Simulation summary

| compound | case | theory | remark | result |
|---|---|---|---|---|
| V-doped 4H-SiC (P6₃mc, 1.3×10²¹ cm⁻³, 2.78% of C sites substituted) | neutral dopants in a periodic supercell, hexagonal site with 4 Si neighbours, lattice fixed at the undoped host's r2SCAN values, site symmetry m, without spin-orbit coupling | r2SCAN | not checked against measurements; another form is close in energy, and other methods may prefer it; other states lie between the host-like edges | computed ΔE_g on doping (host-like band edges) 0.072 eV |
| Si3Ge:O (P-4m2, [O] = 7.5×10²⁰ cm⁻³, 6.25% of Ge sites) | ordered alloy, periodic array of neutral dopants, at the undoped r2SCAN lattice, site symmetry mm2, no spin-orbit coupling | HSE06 on r2SCAN geometries | not checked against measurements; other states lie between the host-like edges | computed ΔE_g on doping (host-like band edges) 0.391 eV; computed gap between occupied and unoccupied bands of the doped supercell at the sampled k-points 0.615 eV |
| CdTe (F-43m) with P on 1.56% of the Te sites (2.3×10²⁰ cm⁻³) | periodic array of neutral dopants, at the undoped r2SCAN+rVV10 lattice, no spin-orbit coupling | LAK on r2SCAN geometries | the same calculation in HSE06 missed its lab check | computed ΔE_g on doping (host-like band edges) -0.022 eV |
| SiGe (F-43m) with V on 3.12% of the Ge sites (7.3×10²⁰ cm⁻³) | ordered alloy, periodic array of neutral dopants, at the undoped r2SCAN lattice, no spin-orbit coupling | r2SCAN | the same calculation in HSE06 missed its lab check | computed ΔE_g on doping (host-like band edges) 0.137 eV |
| hexagonal AlN (P63mc) with C substituting for 2.78% of the Al atoms (1.3×10²¹ cm⁻³) | neutral-dopant supercell, cell held at the pristine r2SCAN lattice, mirror-only site symmetry, spin-orbit coupling omitted | TASK on r2SCAN geometries | not checked against measurements; other states lie between the host-like edges | computed ΔE_g on doping (host-like band edges) -0.312 eV |
| InP (F-43m) with F on 3.12% of the P sites (6.1×10²⁰ cm⁻³) | periodic array of neutral dopants, at the undoped r2SCAN+rVV10 lattice, site symmetry mm2, no spin-orbit coupling | TASK on r2SCAN geometries | not checked against measurements; another form is close in energy, and other methods may prefer it; other states lie between the host-like edges | computed ΔE_g on doping (host-like band edges) 0.166 eV |
| 2H-WSe2 (space group P63/mmc) doped with 2.0×10²¹ cm⁻³ antimony occupying 6.25% of the selenium sites | layered crystal in bulk form, neutral dopant superlattice, r2SCAN+rVV10 cell parameters of the undoped host, SOC excluded | r2SCAN on r2SCAN+rVV10 geometries | the same calculation in HSE06 missed its lab check | computed ΔE_g on doping (host-like band edges) -0.095 eV |
| α-Ga2O3 (R-3c) containing 1.3×10²¹ cm⁻³ substitutional In on Ga sites (3.12% site fraction) | periodic charge-neutral doping, pristine r2SCAN lattice constants, SOC not included | r2SCAN | the same calculation in HSE06 missed its lab check | computed ΔE_g on doping (host-like band edges) 0.009 eV |
| GaP (F-43m) with 6.25% of the Ga atoms replaced by Si (1.5×10²¹ cm⁻³) | periodic charge-neutral doping, pristine r2SCAN lattice constants, SOC not included | HSE06 on r2SCAN geometries | this method missed its lab check | computed ΔE_g on doping (host-like band edges) -0.083 eV |
| 2H-WS2 (space group P63/mmc) doped with 2.3×10²¹ cm⁻³ iodine occupying 6.25% of the sulfur sites | layered crystal in bulk form, neutral dopant superlattice, r2SCAN+rVV10 cell parameters of the undoped host, SOC excluded | TASK on r2SCAN+rVV10 geometries | the same calculation in HSE06 missed its lab check | computed ΔE_g on doping (host-like band edges) -0.280 eV |
| BAs (F-43m) with Be on 6.25% of the B sites (2.3×10²¹ cm⁻³) | periodic array of neutral dopants, at the undoped r2SCAN lattice, no spin-orbit coupling | LAK on r2SCAN geometries | the same calculation in HSE06 missed its lab check | computed ΔE_g on doping (host-like band edges) -0.078 eV |
| Si3Ge:In (P-4m2, [In] = 1.9×10²⁰ cm⁻³, 0.521% of Si sites) | ordered alloy host, neutral periodic dopants, site surrounded by 2 Si and 2 Ge, undoped r2SCAN lattice kept, Wyckoff site symmetry mm2, no SOC | LAK on r2SCAN geometries | the same calculation in HSE06 missed its lab check; another form is close in energy, and other methods may prefer it | computed ΔE_g on doping (host-like band edges) -0.075 eV |
| 2H-WSe2 (P63/mmc) with F on 2.08% of the Se sites (6.7×10²⁰ cm⁻³) | bulk layered crystal, periodic array of neutral dopants, at the undoped r2SCAN+rVV10 lattice, site symmetry m, no spin-orbit coupling | TASK on r2SCAN+rVV10 geometries | not checked against measurements; another form is close in energy, and other methods may prefer it; other states lie between the host-like edges | computed ΔE_g on doping (host-like band edges) 0.015 eV |
| cubic In2O3 (space group Ia-3) in which Y replaces 1.56% of the In atoms (4.8×10²⁰ cm⁻³) | periodically repeated neutral dopants, site with 6 O neighbors and point symmetry 2, r2SCAN lattice constants of the pristine host, no SOC | LAK on r2SCAN geometries | the same calculation in HSE06 missed its lab check; another form is close in energy, and other methods may prefer it | computed ΔE_g on doping (host-like band edges) 0.055 eV |
| Si (Fd-3m) with In on 0.781% of the Si sites (3.9×10²⁰ cm⁻³) | periodic array of neutral dopants, at the undoped r2SCAN lattice, no spin-orbit coupling | r2SCAN | the same calculation in HSE06 missed its lab check | computed ΔE_g on doping (host-like band edges) -0.118 eV |
| Ge-doped GaP (F-43m, 7.7×10²⁰ cm⁻³, 3.12% of P sites substituted) | periodic charge-neutral doping, pristine r2SCAN lattice constants, SOC not included | HSE06 on r2SCAN geometries | this method missed its lab check | computed ΔE_g on doping (host-like band edges) -0.186 eV |
| InGaZnO4 (space group R3m) with 6.25% La substitution on the In sublattice (7.7×10²⁰ cm⁻³) | crystalline, Ga and Zn in distinct layers, ordered neutral dopants, lattice constants fixed at pristine r2SCAN values, SOC neglected | r2SCAN | the same calculation in HSE06 missed its lab check | computed ΔE_g on doping (host-like band edges) 0.087 eV |
| BAs (F-43m) with Ge on 3.12% of the B sites (1.1×10²¹ cm⁻³) | periodic array of neutral dopants, at the undoped r2SCAN lattice, no spin-orbit coupling | r2SCAN | the same calculation in HSE06 missed its lab check | computed ΔE_g on doping (host-like band edges) -0.078 eV |
| InAs (F-43m) with Al on 1.56% of the In sites (2.8×10²⁰ cm⁻³) | periodic array of neutral dopants, at the undoped r2SCAN+rVV10 lattice, no spin-orbit coupling | LAK on r2SCAN geometries | the same calculation in HSE06 missed its lab check | computed ΔE_g on doping (host-like band edges) 0.011 eV |